RbPbBi in P63mc by DFT-PBEsol -> c33 25.42 GPa, c44 11.41 GPa, νH 0.284, longitudinal acoustic velocity (polycrystalline average) 2.164 km/s, transverse sound velocity vt of the polycrystalline aggregate 1.189 km/s, Debye temperature from elastic constants 114.1 K
hexagonal Mg3S2Se in P6_3mc, at 2 GPa by B3PW91 -> calculated lowest direct band-gap energy E_dir 4.479 eV, median photon energy of the optical transitions 8.300 eV
tetragonal Pb4HgSeTe4 in I4mm by DFT-r2SCAN -> calculated band-gap energy 0.0 eV
cubic K2BiRuO6 in Fm-3m by DFT-PBEsol -> density of states N(E) averaged over approximately EF ± 0.2 eV 0.543 states/eV per atom, near-EF spin polarization 64.69 %, GH 48.48 GPa, isotropic Young's modulus in the Voigt–Reuss–Hill (VRH) scheme 126.3 GPa, c11 239.7 GPa, c12 40.28 GPa
orthorhombic YScInN3 in Imm2 by DFT-PBEsol -> V/N 13 Å^3/atom
monoclinic C4H10N2S4 in P2_1/c by rVV10 -> average electron effective mass 1.40 m0
LiScZr2O6 in R3 by SevenNet-0+D3(BJ) (machine-learned potential) -> bulk modulus B 124 GPa
tetragonal MnFe2Sn in P4/mmm by DFT-r2SCAN -> calculated band-gap energy 0.0 eV